First-principles data

| formula | symmetry | system | method | remark | NQCC of ¹¹⁵In [MHz] | Voronoi spin population of the atom [electrons] |
|---|---|---|---|---|---|---|
| bixbyite In2O3 | Ia-3, cubic | substitutional Fe impurity at the In site, charge +2, spin 3/2, on the In site with 6 O at a mean 2.18 Å, about S6 symmetry, nucleus: In with 6 O at 2.13 to 2.23 Å, 6.35 Å from the atom with the most spin, mean of 6 alike | r²SCAN on HSE06 geometries | - | -100 | 0.000 |
| GaInO4Zn | P2/m, monoclinic | O self-interstitial, Ga and Zn ordered in rows, charge +1, spin 1/2, about Cs symmetry, nucleus: In with 6 O at 2.09 to 2.27 Å, 2.99 Å from the atom with the most spin, mean of 2 alike | DD-PBE0 on HSE06 geometries | the state is in doubt | 189 | 0.004 |